formula	symmetry	case	theory	remark	result
nitrogen incorporated in place of oxygen in an amorphous In-Zn-O network (In-to-Zn ratio of 1 to 3)	-	at an O site originally bonded to Zn at 1.93 Å, Zn at 1.96 Å, In at 2.17 Å, Zn at 2.19 Å	HSE06	a learned potential made the glass; not checked against measurements, and a related check on crystals missed; a single hole may be bound too weakly; one site in one model	U_eff -0.25 eV
a free-standing (01-12) film of 8 cation layers cut from α (corundum, R-3c) Al2O3	-	indexed on a 4.8 × 4.8 × 13.0 Å cell, with 1 HF taken up on each face per 24 Å² cell	LDA on r2SCAN+rVV10 geometries	not checked against measurements; sensitive to the arrangement of H	absolute vacuum-level difference between the two surfaces 0.00 eV
Al on Hf's site in a stack of amorphous HfO2 between TaN(001) electrodes with 4.8 more O per nm²	-	2.7 Å from the electrode's outer plane at interface 1, at a site bonded to 1 N + 6 O, 8.0×10¹³ per cm²	LAK	one site in one model; includes a wider rearrangement of the stack; not checked against measurements	E$_f$ at the electrode Fermi level, relative to fcc Al and hcp Hf 1.49 eV
electron-impact ion-pair formation of Mo⁺ and S⁻ from gas-phase MoS	-	-	CCSD(T)//ωB97X-D3(BJ)	not checked against measurements	0 K thermochemical threshold energy 8.79 eV
Mo(CO)6 on C(100)-(2×1):H with one H per dimer carbon	-	undissociated, 0.99 molecules/nm²	r2SCAN+rVV10	-	total Bader charge summed over the adsorbate atoms, net of nuclear charge -0.03 e; adsorption-induced vacuum level shift -0.03 eV
gas-phase reaction ZrF4(PH3) → ZrF4 + PH3	-	-	ωB97M(2)//PBE0-D3(BJ)	not checked against measurements	BDE_298 38.2 kJ/mol
cristobalite-like germanium(IV) selenide	I-42d	Cl-for-Se substitution	G0W0 from r2SCAN + r2SCAN+rVV10 relaxation energies	a charge may not be stable; not converged with the cell's size; not checked against measurements	(1+/0) thermodynamic transition level above the valence band edge 1.53 eV; (0/1-) thermodynamic transition level above the valence band edge 1.47 eV
cuprostibite (dicopper antimonide)	-	(001) top surface, current in that plane and perpendicular to [100], single crystal with fully diffuse surfaces	r2SCAN + a Boltzmann size-effect model	not checked against measurements; its bulk resistivity comes from a calculation that missed its lab check	resistivity at 295 K for a film thickness of 5 nm 16.5 μΩ cm; resistivity at 295 K for a film thickness of 10 nm 12.9 μΩ cm; resistivity at 295 K for a film thickness of 20 nm 10.8 μΩ cm
diffusion of the Ni vacancy along the Σ3 (111)[1-10] symmetric tilt grain boundary in fluorite NiSi2	-	-	r2SCAN	not checked against measurements	migration energy barrier in the [1-10] direction 1.82 eV; migration energy barrier in the [11-2] direction 1.82 eV; migration barrier along the easiest direction, referenced to bulk -0.41 eV; migration barrier in the easiest direction minus the bulk's, plus the segregation energy -0.55 eV
wurtzite GaN	P63mc	Fe on Ga's site, in its lowest form at each charge	HSE06	not checked against measurements	hydrostatic strain-induced shift in formation energy for charge state q = 0 at ΔV/V = -1.5% 18 meV; hydrostatic strain-induced shift in formation energy for charge state q = 0 at ΔV/V = +1.5% -18 meV; change in defect formation energy at -2% biaxial strain in the (001) plane for charge state 0 36 meV; change in defect formation energy at +2% biaxial strain in the (001) plane for charge state 0 -52 meV; formation enthalpy change of the defect in charge state 0 with uniaxial loading along [100] to -1% strain, preferred orientation 6 meV; formation enthalpy change of the defect in charge state 0 with uniaxial loading along [100] to +1% strain, preferred orientation -9 meV
amorphous SiO2 with 4.1 OH per nm²	-	tricarbonyl(cycloheptatriene)molybdenum adsorbed on a full inhibitor layer of (dimethylamino)trimethylsilane (bound by SiMe3(NMe2) + H* → SiC3H9* + C2H7N; 2.8 per nm²), less one molecule per cell,, 1.45 nm² cell	rev-vdW-DF2//r2SCAN+rVV10	not checked against measurements; one patch of a glass that a learned potential made; the slab has a lower form	non-dissociative adsorption energy (negative if bound) -0.69 eV
Al substituting for Sc at the Σ5 (210)[001] symmetric tilt grain boundary in L12 Al$_3$Sc	-	0.89 solute atoms per nm²	r2SCAN	-	nearest-neighbour Al–Al spacing (minimum) 2.61 Å; d$_{min}$(Al-Sc) 2.88 Å; expansion normal to the boundary relative to the clean boundary 0.00 Å
cubic boron monoarsenide	F-43m	N-for-As substitution, neutral	r2SCAN + T-matrix and Boltzmann transport	this method missed its lab check	lattice contribution to the thermal conductivity at room temperature with 1 × 10¹⁷ defects per cm³ 1430 W m-1 K-1; lattice thermal conductivity at room temperature for a defect concentration of 1 × 10¹⁸ cm⁻³ 1270 W m-1 K-1; 300 K lattice thermal conductivity at a defect density of 1E19 cm-3 681 W m-1 K-1; phonon thermal conductivity at room temperature and a defect density of 1 × 10²⁰ cm⁻³ 218 W m-1 K-1; lattice thermal conductivity κ$_L$ (300 K, 1e21 defects/cm³) 79.6 W m-1 K-1
(2×1)-reconstructed Si(100) surface with each dimer atom capped by a single H	-	etch step (*Si)2(*SiH)SiF + HF(g) → (*Si)2SiF2 + *SiH2 (HF breaking the Si-Si dimer bond; biaxially strained by +2%), 1.23 nm² cell	RPBE//r2SCAN+rVV10	r2SCAN+rVV10 missed its lab check on barriers	activation barrier relative to the adsorbed reactants 1.48 eV; barrier height relative to the separated reactants 1.38 eV; reverse barrier height 2.46 eV
amorphous indium gallium zinc oxide with an atomic ratio of In:Ga:Zn = 1:1:2	-	O atom (bonded to 2 Ga and 2 Zn; 3.61 Å from the defect) at an O vacancy holding two H (charge +2; as one H on metal and a hydroxyl; the missing O was bonded to 1 In and 3 Zn; nearest metals Zn at 2.0 Å, Zn at 2.0 Å, In at 2.1 Å, Zn at 2.4 Å and Zn at 3.6 Å)	r2SCAN	not checked against measurements; a learned potential made the glass; without the cell's charged background, about 0.2 eV higher per unit of positive charge; with the core hole its sign may differ	O 1s binding energy shift in the initial-state approximation, relative to the O mean in the pristine film 1.27 eV; O 1s binding energy shift without final-state effects, relative to the same atom in the absence of the defect 0.03 eV
Ta(110) with 4.9×10¹⁴ cm⁻² Cl adsorbed on the terrace	-	etch step *TaCl4 + *Cl → TaCl5(g) (the Ta is an adatom, and takes Cl from the terrace), 1.23 nm² cell	r2SCAN+rVV10	-	ZPE correction to ΔE$_r$ to the separated products -0.01 eV
wurtzite-structure AlN with 16.7% of its cation sites occupied by In	-	(0001) film at -2% biaxial strain, one quasi-random Al40In8N48 cell	LDA	not checked against measurements	basal-plane static dielectric constant at fixed strain 8.40; ε$_∥$(0) for E ∥ c at fixed strain 9.73
amorphous indium gallium zinc oxide with an atomic ratio of In:Ga:Zn = 4:2:3	-	Ga atom (bonded to 5 O at 1.88 to 2.06 Å), defect-free, quenched sample 6	r2SCAN with semicore states	such values missed their lab check; a learned potential made the glass	C_Q(⁷¹Ga) 6.8 MHz
CH$_3$CH$_2$CH$_2$* → CH$_3$CHCH$_2$* + H* on C49 TiSi$_2$(021) (Si-terminated, a < c < b setting)	-	-	r2SCAN+rVV10//rev-vdW-DF2	not checked against measurements	energy of reaction with all species adsorbed separately 0.28 eV
Si$_{0.5}$Ge$_{0.5}$(100) with coadsorbed OH (on every dimer Si) and H (on every dimer Ge) in an alternating-side pattern along the row	-	etch step (*Ge)(*GeH)(*Si)Si(OH) + HF(g) + H2O(g) → (*Ge)(*GeH)(*Si)SiF + H2O(g) + H2O(g) (HF replacing OH, with H2O as the proton's relay), at the Si that starts bonded to O at 1.66, Si at 2.36, Ge at 2.40 and Ge at 2.47 Å, whose 1.66 Å bond breaks, 1.22 nm² cell	r2SCAN+rVV10	one random arrangement of the alloy; the saddle covers only part of the step	ZPE(TS) − ZPE(adsorbed reactant) -0.03 eV; ZPE correction to the transition-state energy relative to the separated reactants 0.18 eV
cleavage of the Si–N bond of the silicon nitride cluster model Si(NHSiH$_3$)$_2$(OH)-NHSiH$_3$ by NH$_3$ in aqueous solution	-	3 further explicit waters, etchant at 1 mol/L, associative path	r2SCAN-D4/SMD//B3LYP-D4	this method missed its lab check; ωB97M-V's Si-N barriers are far below those from measured etch rates	ΔG‡ at 25 °C (maximum rise in G from the reactants or any prior minimum) 87.5 kJ/mol; log10 of the reaction rate per bond in 1/s from the Eyring equation at 25 °C with 1 M etchant -2.5
the gas-phase dissociation HfMeF → HfMe + F	-	-	CCSD(T)//ωB97X-D3(BJ)	not checked against measurements; the spin-orbit correction may lower a closed shell slightly too much	bond dissociation energy (BDE) at 0 K 6.90 eV
SiCH2CHCH2* dissociation to CH2CHCH2* and Si* on NiSi(111) with mixed Ni/Si termination	-	-	rev-vdW-DF2	this method missed its lab check; a pose that displaces a surface atom is lower	activation energy (E$_a$) relative to the adsorbed reactant state 0.23 eV
a free-standing (111) film of 4 cation layers cut from polar orthorhombic (Pca21) HfO2	-	polar axis c, with 4 H2O taken up on each face and 1 × (H⁺ taken off on the positive face and H⁺ added on the negative face) per 45 Å² cell	r2SCAN+rVV10	not checked against measurements	average bond distance in metal layer 1 counting from the positively polarised surface 2.138 Å; average bond distance in metal layer 2 counting from the positively polarised surface 2.130 Å; average bond distance in metal layer 3 counting from the positively polarised surface 2.130 Å; average bond distance in metal layer 4 counting from the positively polarised surface 2.131 Å